First-principles data

compound; space group; system; method; result
Fe2CoMn (110) surface; P4/mmm, #123; 5.9-Å-thick slab; GGA-PBEsol; work function 4.84 eV
BaSrPI (11-20) surface; R3m, #160; 9.2-Å-thick slab; HSE06@PBE; electron affinity 1.73 eV